compound	symmetry	case	theory	remark	harmonic mean of the directional hole effective masses [m_0]
tetragonal Hf₃O₈Zr	P-4m2	+1% uniaxial deformation along [100]	PBE	doubtful: the differences between the cells may be largely numerical noise or rounding	1.248